Calculated properties

According to r²SCAN, ScAgZnAl (F-43m) ((001)-plane biaxial strain: +3%, cell clamped out of plane) has a mean Fermi speed of 8.158 10⁵ m/s, an E(ε) − E(0) of 18.00 meV/atom and a half-trace of the in-plane stress tensor (compression negative) of 5.354 GPa.